formula, space group, method, average on-site harmonic force constant for manganese [N/m], average on-site harmonic force constant for tantalum [N/m], average on-site harmonic force constant for oxygen [N/m]
MnTa2O6, Pbcn, r2SCAN+U, 129, 564, 240